| formula | space group | case | method | electronic density of states near the Fermi level (within about 0.4 eV) [states/eV per atom] |
|---|---|---|---|---|
| In7Pt3 | Im-3m, #229 | Sn_Pt center, substituted fraction x = 1/12 | hybrid DFT (HSE06) | 0.200 |